Simulation summary

r2SCAN predicts that a Ga atom (bonded to 5 O at 1.85 to 2.20 Å) in amorphous Ga-Zn-O with Ga:Zn = 5:1 (defect-free, quenched sample 4) (remark: such values missed their lab check; a learned potential made the glass) has a quadrupole coupling C_Q of ⁷¹Ga of 19.6 MHz and a field-gradient asymmetry η of 0.27.

transition-state theory on r²SCAN+rVV10 gives a W adatom on bare NiAl(110) (remark: this method missed its lab check on barriers) a rate per path of hopping in the easiest direction (25 °C) of 2.9e-05 s⁻¹, a rate per path of hopping in the easiest direction (100 °C) of 0.082 s⁻¹, a rate per path of hopping in the easiest direction (250 °C) of 710 s⁻¹ and a rate per path of hopping in the easiest direction (400 °C) of 110000 s⁻¹.

HSE06 on r²SCAN geometries gives a Zn atom (bonded to 4 O; 3.72 Å from the defect) (the lower in coupling of 2 such) at an O vacancy (charge +2; the missing O was bonded to 2 In and 2 Zn; nearest metals In at 2.3 Å, In at 2.6 Å, Zn at 2.7 Å, Zn at 3.0 Å and Zn at 3.1 Å) in amorphous In-Ga-Zn oxide (In:Ga:Zn = 2:1:3) (remark: such values missed their lab check; a learned potential made the glass) a quadrupole coupling C_Q of ⁶⁷Zn of -24.5 MHz.

optB88-vdW on rev-vdW-DF2 geometries gives an ordered monolayer of the phosphonic acid C10H6F17O3P (R-PO(OH)2 → RPO3H* + ½ H2, R = 1H,1H,2H,2H-perfluorodecyl) on bare WC(0001), ending in W (3.42 molecules per nm², 1 per cell) (remark: not checked against measurements) a reaction energy per molecule (from the uncoated surface and the gas, negative if favourable) of -3.95 eV.

RPBE predicts that Nb migration along the fcc Ir Σ11 (113)[1-10] symmetric tilt GB (remark: the same calculation in r2SCAN missed its lab check) has a segregation energy from its most stable site in bulk Ir (negative if bound) of -0.09 eV.

r²SCAN+rVV10//rev-vdW-DF2 gives the step CH3OH* + Br* → CH3O* + HBr* on Mo(321) with a preadsorbed Br coverage of 6.3 nm⁻² (1.11 nm² cell) (remark: the same calculation in rev-vdW-DF2 missed its lab check on clean surfaces' barriers) an activation barrier from the separately adsorbed reactants of 0.86 eV and a reverse activation barrier from the separately adsorbed products of 0.05 eV.

DD-PBE0 on HSE06 geometries gives the O_{i}–O_{i} complex in HfO2 (Pca2_1, orthorhombic) (charge +1, spin 1/2, about C1 symmetry) (remark: this charge is never the stable one; the electron may be partly the host's own) a net spin on all the Hf atoms of -0.01 electrons and a net spin on all the O atoms of 1.01 electrons.

rev-vdW-DF2 gives the band of the Ge-H stretch of GeH bonded to three Ge (one mode per cell) at the reacting site after the step SiH3CH3(g) → SiH2CH3* + H* (at the two atoms of one dimer (bare Ge and bare Ge)) on clean Ge(001)-2×1 (2.6 nm² cell) (remark: the product may have lower forms) a mean length of the stretching bonds of 1.563 Å.